Task: estimate the r2SCAN meta-GGA result for a complex of hydrogen with silicon-site boron close to where Si4O5N2 meets (001)-oriented Si (1.1 Å on the silicon side of interface no. 1) (remark: one site in one model; one charge is only metastable; includes a wider rearrangement of the stack; the same calculation in HSE06 missed its lab check).
Answer: E(+2/+1) − E_V, with E_V of Si 1.46 eV and E(+1/0) − E_V, with E_V of Si -2.50 eV

Q: What does HISS give for a vacant Si site near the boundary between Si3N4 and a Si(001) substrate (site with 4 bonded Si neighbours, 3.8 Å into Si from interface 1) (remark: one site in one model; the defect moves or rebonds away from this site; includes a wider rearrangement of the stack; its rebonding leaves an atom further out short of a bond; not converged with the cell's size; the same calculation in HSE06 missed its lab check)?
A: The E(-1/-2) − E_V, with E_V of Si is 1.31 eV.